According to r²SCAN, the (10-11) face of Ag3ScSb2S6 (R-3, rhombohedral) (remark: may be polar) has a surface formation energy of 0.6 J m-2.
At the r2SCAN+rVV10 level, the (31-1) surface of La3AgSb2Te2 (Cc) shows a surface formation energy of 0.9 J m-2.
According to r²SCAN, the (11-20) face of NiCuSb2 (P-3m1, trigonal) (no spin) has a surface formation energy of 0.8 J m-2.
At the r2SCAN+rVV10 level, the (0001) surface of Sr3MgCdSb2Te2 (P3m1) shows a surface formation energy of 0.6 J m-2.
According to r2SCAN+rVV10, the (221) face of Fe3Pt (Pm-3n, cubic) has a surface formation energy of 2.7 J m-2.
According to GGA-PBEsol, the (110) face of Al5GeP4 (I-4, tetragonal) has a surface formation energy of 0.8 J m-2.
According to r²SCAN, the (101) face of lanthanum sulfide chloride (P4/nmm, tetragonal) has a surface formation energy of 0.4 J m-2.
At the GGA-PBEsol level, the (110) face of Fe4Ni5Al10 (I4/m, tetragonal) (no spin) shows a surface formation energy of 2.3 J m-2.
At the r²SCAN level, the (20-1) surface of Tl4Hf3O12 (P-1) shows a surface formation energy of 0.8 J m-2.
According to r²SCAN, the (130) face of GaB4As5 (I-4, tetragonal) has a surface formation energy of 1.2 J m-2.
At the r2SCAN+rVV10 level, the (100) face of RhIn2Ga (P42/mnm, tetragonal) shows a surface formation energy of 1.1 J m-2.
At the r2SCAN+rVV10 level, the (100) surface of SiTe2 (Ibam) shows a surface formation energy of 0.2 J m-2.
According to r2SCAN+rVV10, the (10-11) surface of CsXe34I (P-6m2) has a surface formation energy of 0.1 J m-2.
At the r2SCAN+rVV10 level, the (210) face of CsCl-type lanthanum arsenide (remark: perhaps lowered by a distortion) shows a surface formation energy of 0.9 J m-2.
At the r²SCAN level, the (310) face of MnGe2O6 (Pbcn, orthorhombic) shows a surface formation energy of 1.3 J m-2.
According to r²SCAN, the (010) surface of Zr12O23 (P1) (remark: may be polar) has a surface formation energy of 1.4 J m-2.
According to r²SCAN, the (311) surface of Sr2HfSiO6 (Fm-3m) has a surface formation energy of 1.4 J m-2.
At the r²SCAN level, the (015) face of Ru2Ir3B3 (Amm2, orthorhombic) shows a surface formation energy of 2.4 J m-2.
According to r²SCAN, the (10-18) face of Ti3Ir2AlB4 (P63/mmc, hexagonal) has a surface formation energy of 2.5 J m-2.
According to r²SCAN, the (10-11) face of LiThCu4 (P63mc, hexagonal) has a surface formation energy of 1.4 J m-2.
At the r²SCAN level, the (100) face of Ti15Sn4WO40 (P1, triclinic) shows a surface formation energy of 1.0 J m-2.
According to r²SCAN, the (001) face of Ni6TiO8 (Cmcm, orthorhombic) has a surface formation energy of 1.1 J m-2.
At the r²SCAN level, the (0001) face of Nb2AsSe2 (P63/mmc, hexagonal) shows a surface formation energy of 0.1 J m-2.
According to r²SCAN, the (201) surface of Ag2BiBr2F3 (C2/m) has a surface formation energy of 0.2 J m-2.
At the r2SCAN+rVV10 level, the (110) face of ordered Ga2Al2Ge0.25Si0.75Sb2Te (P222, orthorhombic) shows a surface formation energy of 0.8 J m-2.
According to r2SCAN+rVV10, the (110) surface of Ba2BiGaO6 (Fm-3m) has a surface formation energy of 1.3 J m-2.
At the r²SCAN level, the (10-14) surface of Si3Te2O12 (R-3) shows a surface formation energy of 1.2 J m-2.
At the r²SCAN level, the (112) face of Ca2InTaO6 (P21/c, monoclinic) shows a surface formation energy of 1.4 J m-2.
At the r²SCAN level, the (001) face of Ti3Al5 (C2/m, monoclinic) shows a surface formation energy of 1.5 J m-2.
According to r²SCAN, the (10-3) face of Sc3ZrO6 (P21/m, monoclinic) (remark: perhaps lowered by a distortion) has a surface formation energy of 1.4 J m-2.
According to r²SCAN, the (110) face of NbNi8 (I4/mmm, tetragonal) has a surface formation energy of 2.4 J m-2.
At the r²SCAN level, the (011) face of Ti6Mo2N9 (Imm2, orthorhombic) shows a surface formation energy of 1.2 J m-2.